DFT results

Rh/3C-SiC (001) stack by r2SCAN meta-GGA => interfacial energy σ 0.44 J/m²